Computed values

orthorhombic aluminum tin oxide Al2SnO5 [Pnnm, No. 58]
functional: r2SCAN+rVV10
volume: 12.3 Å³ per atom